Computed values

The band of the skeletal bend at N bonded to two C and Mo (mixed with the Mo-N stretch of N bonded to two C and Mo; one mode per cell) at the reacting site after the step O-H* + Mo(NtBu)2(NMe2)2 → O-Mo(NtBu)2(NMe2)* + HNMe2 on α-cristobalite SiO2(101) surface with 4.9 single silanol groups per nm² (A_cell = 1.6 nm²) was studied in DFT-PBEsol (remark: not checked against measurements; the product may have lower forms; rough, from few k-points), where its infrared intensity per cell, sum of the two in-plane polarizations equals 1.1 km/mol.